DFT results

At the r2SCAN level, MgZr₈ (C2/m) shows a formation energy from the elements of 0.03 eV/atom.
According to phonons alone in PBEsol, with the spins held in order, at 300 K, FePd₈ (I4/mmm) has an electronic mean free path ℓ (300 K, phonon scattering only) of 26.3 nm and a resistivity due to electron-phonon scattering at 300 K of 6.04 μΩ·cm.